ZrSiO4 in the amorphous state, reaction Si-O + H2 → Si-H + H-O of one molecule with one Si-O bond, one scissile bond (1.59 Å, chosen for a low TS), attacked Si center bound to 4 O, leaving-group O to 1 Si and 1 Zr at 126° to the scissile bond / PBE0-D3(BJ) on r2SCAN+rVV10 geometries (remark: not checked against measurements; a learned potential made the glass; the search is unsure in glasses with a metal) / energy of the pre-reaction complex relative to the gas-phase molecule and the bare glass -0.03 eV
Si(NH2)(NHSiH3)3 + H3PO4 → NH3 + Si(NHSiH3)3(OP(O)(OH)2) in aqueous solution, in pure water, 1 M undissociated molecules, continuum solvation only / r2SCAN-D4/SMD//B3LYP-D4 (remark: checked against only a few measurements) / reaction free energy at 25 °C -50.5 kJ mol⁻¹
the first transition state in the aqueous cleavage of the Si-Si bond of SiH(SiH3)(OH)-SiH3 (a cluster model of silicon) by HF2⁻ with NH4⁺, 3 further explicit waters, etchant at 1 mol/L, its parts already together, associative path; at this point: Si-F forms and 2 H transfers / ωB97M-V/SMD//B3LYP-D4 / Wiberg bond index of the Si–Si bond to the leaving group 0.95 / IAO partial charge of the central Si 0.73 e / net atomic charge of the leaving Si from IAO population analysis 0.36 e / Si-F WBO (bond being formed) 0.15
Al2O3/GaN(0001) interface, O vacancy with added 2 F (charge 0; 0.7 Å into the amorphous Al2O3 from the interface at the Ga face (0001) of GaN; nearest its centre are F at 0.9 Å, F at 1.4 Å and Ga at 1.8 Å) in a stack / PBEsol on HSE06 geometries (remark: atoms' shifts narrowly missed their lab check; one small model of the interface; the glass has partly ordered) / initial-state contribution to the defect-induced Ga 2p binding-energy shift of an atom 1.8 Å from the defect's center 0.35 eV / initial-state contribution to the defect-induced Al 2p binding-energy shift of an atom 2.1 Å from the defect's center 0.44 eV / initial-state contribution to the defect-induced Al 2p binding-energy shift of an atom 2.4 Å from the defect's center 0.11 eV / defect-induced chemical shift of the oxygen 1s binding energy (initial state, one atom, lower-valued of 2 environments at 2.6 Å from the defect centre) -0.40 eV / defect-induced O 1s core-level binding energy shift (initial-state approximation, single atom at 2.6 Å from the defect centre, higher-valued of 2 groups there) 0.08 eV / initial-state contribution to the defect-induced N 1s binding-energy shift of an atom 2.7 Å from the defect's center 0.09 eV
bare Cu2O(111), surface Cu atom (bonded to O and H, and to C of the adsorbate; 0.7 Å below the adsorbate-free surface's top heavy atom) beside reacted SiH2(NHtBu)2 (split into C8H21N2Si (on Cu and O) and OH (with O from the slab, with no bond to the surface)), coverage 0.81 per nm² / HSE06 ΔSCF on r2SCAN+rVV10 geometries (remark: its lab check passed, but had no case like this; another termination may be more stable; the surface is metastable, as it has a lower form; includes a rearrangement of the slab; other products may be lower; less sure for a transition metal in a compound) / Cu 2p3/2 core-level shift with respect to the substrate line 0.36 eV
lutetium–mercury neutral-atom pair in isolation, head-on approach along the lowest potential curve found, at the stated c.m. energy / scalar-relativistic r2SCAN (remark: not checked against measurements) / r_min at 1000 eV 0.769 Å / r_min at 3000 eV 0.583 Å
hydroxylated β-Ga2O3(010), with 5.8 terminal OH and 5.8 bridging OH per nm², recoil ejection of H from the surface, individual trajectory of hydrogen recoiling perpendicularly outward from the very top of the slab, initial kinetic energy 5.703 eV, 1 H–O bond to the surface, 0 K, 1.37 nm² cell / r2SCAN molecular dynamics / instantaneous restoring force experienced by H at time 1.79 fs 5.81 eV/Å / instantaneous restoring force experienced by H at time 4.55 fs 2.25 eV/Å / instantaneous restoring force experienced by H at time 9.21 fs 0.60 eV/Å / instantaneous restoring force experienced by H at time 15.95 fs 0.15 eV/Å / instantaneous restoring force experienced by H at time 23.96 fs 0.02 eV/Å
NiGa in #221, cleavage fracture on (100) planes / DFT (r2SCAN) (remark: this method missed its lab check; r2SCAN probably overstates the clean faces' magnetism; leaves out plastic flow and lattice trapping) / ideally brittle (Griffith) mode I toughness, minimised over crack front orientation 0.68 MPa m^0.5 / mode I critical stress intensity factor from the Griffith criterion, maximized over crack-front directions 0.77 MPa m^0.5
F segregated to the coincidence interface between Cu(111) and Ti(0001), areal solute density 1/0.66 nm⁻², commensurate 4:3 surface cells, θ = 30°, ε(Ti) = -0.6%, -0.6% / DFT-PBEsol (remark: the same calculation in r2SCAN missed its lab check; an idealized interface, with no sites tried inside the Ti; the conductor would break within itself first) / change in Griffith work of interfacial separation per solute atom (Rice-Wang, negative if embrittling), solute on the copper fracture surface 0.12 eV
reaction MoCp(CO)2(NO)* → Mo(cyclo[CCHCHCHCH])(CO)2(NO)* + H* on Mo(321) / harmonic transition-state theory on r2SCAN+rVV10//rev-vdW-DF2 (remark: the same calculation in rev-vdW-DF2 missed its lab check on barriers; an adsorbate's ring lies on the surface, and has nearly left its metal; it probably has a faster way to split) / log10 of the backward rate constant in site⁻¹ s⁻¹ at 300 °C and unit coverages -4.9
monoclinic zirconium(IV) oxide in #14, C_O-Ge_Zr pair, charge +1, spin 1/2, on the O site with 4 Zr at a mean 2.21 Å, about C1 symmetry, nucleus: Zr with 7 O at 2.02 to 2.33 Å, 3.24 Å from the atom with the most spin / DD-PBE0 on HSE06 geometries (remark: this charge is never the stable one; the isotropic part lacks core polarization) / axial hyperfine parameter b of ⁹¹Zr (defined by A∥ = a + 2b) -1.47 MHz
4H-carborundum in #186, Ti_Si-N_i pair, 4H polytype, charge 0, spin 1/2, on the quasi-cubic site of Si, about Cs symmetry, nucleus: Si with 4 C at 1.85 to 1.89 Å, 2.65 Å from the atom with the most spin, mean of 2 alike / hybrid DFT (HSE06) (remark: the isotropic part lacks core polarization) / isotropic hyperfine interaction with the ²⁹Si nucleus -92.4 MHz / ²⁹Si anisotropic hyperfine parameter b (with A∥ = a + 2b) -14.4 MHz
disilicon dinitride oxide (Si2N2O) in #36, Al_Si-V_N pair, most favourable atomic arrangement for each defect charge / DFT (r2SCAN) (remark: not checked against measurements) / acceptor ionization energy (0/-) 3.47 eV / d(ET − EV)/dp, 0/-1 level 39 meV/GPa / pressure derivative of the (0/-1) level depth below the conduction-band minimum 27 meV/GPa
Hf(NMe2)4 adsorbed on GaAs(100)-(2×2), ending in As-S pairs, coverage 0.78 per nm², intact / r2SCAN+rVV10 (remark: not checked against measurements; a bond of the surface opens) / adsorption energy (negative if bound) -1.28 eV
amorphous InGaZnO4 generated with a cooling rate of 3 K/ps, Zn atom (bonded to 5 O; to 4 O without the defect; 3.99 Å from the defect) at interstitial H (charge +1; as a hydroxyl; nearest metals Ga at 2.3 Å, Ga at 2.6 Å, In at 2.8 Å, Zn at 2.9 Å and In at 3.0 Å) / DFT (r2SCAN) (remark: not checked against measurements; a learned potential made the glass; includes a lasting rearrangement of the glass; without the cell's charged background, about 0.2 eV higher per unit of positive charge; with the core hole its sign may differ) / initial-state chemical shift of the Zn 1s binding energy from its mean in the defect-free film -0.23 eV / initial-state zinc 1s core-electron binding energy minus that of the same atom without the defect -0.47 eV
missing O atom near the interface of amorphous HfO2 with amorphous SiO2, 0.8 Å deep in a-SiO2, measured from interface 1 / TASK (remark: one site in one model; one charge is only metastable; the same calculation in HSE06 missed its lab check) / (0/-1) charge transition level above the VBM of amorphous HfO2 5.83 eV
otherwise hydrogen-terminated diamond(111), reaction H(g) + F* → HF(g) (abstraction by a radical) at a surface C atom, neighbouring C site occupied by H, cell area 0.88 nm² / RPBE//r2SCAN+rVV10 (remark: not checked against measurements) / reactant adsorption energy (negative if bound) 0.03 eV / energy change on going from the separated reactants to the separated products -1.20 eV / product-complex energy relative to the separated reactants (products adsorbed, not yet desorbed) -1.14 eV / energy required to desorb the gaseous product -0.06 eV
Ge–N bond cleavage in GeF3-NH2 (a cluster model of the oxidized germanium nitride surface) by F⁻ in aqueous solution, 3 extra explicit H2O, [etchant] = 1 M, associative pathway / DLPNO-CCSD(T)/CBS//B3LYP-D4 plus ωB97M-V/SMD solvation (remark: this method missed its lab check) / maximum Gibbs energy rise from the reactants or any minimum to a later transition state at 25 °C 65.5 kJ mol⁻¹ / decadic logarithm of the Eyring–Polanyi rate per bond in s⁻¹ at 25 °C with etchant at 1 mol dm⁻³ 1.3
amorphous ternary oxide containing indium and gallium in a mole ratio of 1 to 5, H atom (of a hydroxyl; nearest O at 0.995 and 1.57 Å; its O has Ga at 1.95 Å (which has 4 O), Ga at 2.24 Å (5 O), In at 2.24 Å (6 O)) at interstitial H (charge +1; as a hydroxyl; nearest metals Ga at 2.4 Å, Ga at 2.5 Å, Ga at 2.6 Å, In at 2.8 Å and Ga at 2.8 Å) / HSE06 on r2SCAN geometries (remark: such values missed their lab check, which had only other elements; a learned potential made the glass) / ²H quadrupolar coupling constant (C_Q) 0.195 MHz / EFG tensor asymmetry 0.01
wurtzite aluminium nitride, Ga_Al-Mg_Al pair, charge 0, spin 1/2, about Cs symmetry, nucleus: N with 4 Al at 1.89 to 1.90 Å, 2.9 Å from the atom with the most spin, mean of 2 alike / hybrid DFT (HSE06) / a_iso(¹⁴N) 2.71 MHz / ¹⁴N dipolar HFCC A_dip (A∥ = A_iso + 2A_dip) 3.06 MHz / ¹⁴N nuclear quadrupole coupling constant 0.34 MHz / asymmetry parameter of the electric-field-gradient (EFG) tensor 0.26 / N↑ − N↓ in the atom's Voronoi cell 0.054 electrons / integrated s spin density inside the atomic PAW sphere 0.002 electrons
surface reaction TiI4(a) → TiI3(a) + I(a) on the Al termination of Al3Ti(110) in the presence of 17.1 preadsorbed Al atoms per nm², 1.4 nm² surface supercell / r2SCAN+rVV10//rev-vdW-DF2 (remark: the same calculation in rev-vdW-DF2 missed its lab check on clean surfaces' barriers; the saddle has no imaginary mode on a rigid slab) / TS energy vs. gas-phase reactant -1.83 eV / transition-state destabilisation relative to the clean surface, both energies referenced to the gas (positive = less stable) 0.80 eV
amorphous ternary oxide containing gallium and zinc in a mole ratio of 1 to 1, O atom (bonded to 1 Ga and 3 Zn; 3.57 Å from the defect) at an O vacancy holding one H (charge -1; as H on metal; the missing O was bonded to 1 Ga and 3 Zn; nearest metals Zn at 1.7 Å, Zn at 1.9 Å, Ga at 2.2 Å, Zn at 2.6 Å and Ga at 3.2 Å) / DFT (r2SCAN) (remark: such values missed their lab check; a learned potential made the glass; metals trap two of the electrons) / ¹⁷O quadrupolar coupling constant C_Q 4.25 MHz / EFG tensor asymmetry 0.47
gas-phase dissociative ionization e⁻ + Ti(NMe2)2(OH) → Ti(NMe2)(OH) + NMe2⁺ (rearranged) + 2 e⁻ / ωB97M-V//ωB97X-D3(BJ) (remark: not checked against measurements) / thermodynamic threshold energy at 0 K 9.27 eV
interstitially incorporated Ru in amorphous GeSe, q = +4 e, Fermi level in mid-gap, arithmetic mean over the global-minimum sites of the cells / HSE06 on r2SCAN geometries (remark: not checked against measurements; a learned potential made the glass; charge or spin leaves the guest in some cells) / solution energy relative to a free ruthenium atom -4.45 eV